## BaFe₂HfO₆ in P4/mmm
DFT (PBEsol) results
net magnetic moment μ: 0.54 μB per atom

## NiAs-type MnSb
DFT (PBE) results
remark: not the ground state
net magnetic moment μ: 0.00 μB per atom
observed: saturation moment per atom 1.76 μB (NiAs type)

## NaVS₂ in R3̄m, constrained to the NaVSe₂ lattice
r2SCAN meta-GGA results
net magnetic moment μ: 0.50 μB per atom

## CuNi₅O₈ in R3̄m
r2SCAN meta-GGA results
net magnetic moment μ: 0.07 μB per atom